Simulation summary

r2SCAN on r2SCAN+rVV10 geometries gives free-standing TiO₂ in the rutile structure (P42/mnm, (100) slab, thickness = 2 cation layers) (without adsorbed species) (remark: not checked against measurements; the film left that phase as it relaxed, and what it became depends on the search; these methods wrongly put other TiO2 phases below rutile) an excess energy over the rutile-type (P42/mnm) bulk crystal of 687.2 meV per cation.